{"compound": "Co (cobalt)", "space_group": "No. 191", "system": "(0001) slab, 10.4 Å thick", "method": "TASK", "DOS near E_F (about ±0.2 eV) [states/eV per atom]": 0.691, "spin polarization near the Fermi level [%]": -60.36, "highest spin moment of any atom [Bohr magnetons]": 2.150}
{"compound": "GaInAs2", "space_group": "No. 26", "method": "HSE06", "lattice constant a [Å]": 4.145, "b-axis length [Å]": 7.215, "c-axis length [Å]": 6.837, "crystal density [g/cm³]": 5.431, "average nearest-neighbor distance ⟨d_NN⟩ [Å]": 2.505, "minimum nearest-neighbour distance [Å]": 2.458}
{"compound": "Mg2SiO4 (magnesium orthosilicate)", "space_group": "No. 164", "system": "Pt substituting for Mg (site 2 of 2), 25% Pt doping", "method": "vdW-DF2", "cell spin magnetic moment [Bohr magnetons]": 2, "highest spin moment of any atom [Bohr magnetons]": 1.295}
{"compound": "Ca2ScTaO6", "space_group": "Fm-3m", "method": "MACE-MPA-0 (machine-learned potential)", "cell volume per atom [Å^3/atom]": 13}
{"compound": "AgCuNiSn(100) surface", "space_group": "No. 40", "system": "8.7 Å thick", "method": "r²SCAN", "E_surf [J/m²]": 1.0}
{"compound": "CsRbSn2O3", "space_group": "No. 166", "system": "S substituting for O, 1/12 substitution", "method": "PBEsol", "substitution energy E_sub [eV]": 2.0}
{"compound": "CsRb4I5(001) surface", "space_group": "No. 71", "system": "13.0 Å thick", "method": "optB88-vdW", "remark": "doubtful: it includes the strain energy of another functional's geometry", "E_surf [J/m²]": 0.3}
{"compound": "L12 Fe3Ga", "space_group": "Pm-3m", "system": "Nb substituting for Ga, 1 in 8", "method": "PBEsol", "substitution energy E_sub [eV]": 1.0}
{"compound": "TiIr2Ga", "space_group": "No. 139", "method": "optPBE-vdW", "DOS near E_F (about ±0.2 eV) [states/eV per atom]": 0.258, "mean Fermi velocity ⟨v_F⟩ [10⁵ m/s]": 7.142}
{"compound": "Y6RuGa2", "space_group": "No. 157", "system": "neutral Ru on the Y site (12-fold site), 27-site supercell, all Δμ = 0 relative to the elemental phases", "method": "PBEsol", "formation energy [eV]": 0.7}
{"compound": "TaNbMoMn", "space_group": "No. 216", "system": "neutral Mn on the Mo site, 32-site supercell, all Δμ = 0 relative to the elemental phases", "method": "PBEsol", "formation energy [eV]": -0.1}
{"compound": "Sr2Au3Al4Sb", "space_group": "No. 115", "system": "neutral H interstitial, 30-atom supercell", "method": "HSE06", "DOS near E_F (about ±0.4 eV) [states/eV per atom]": 0.326}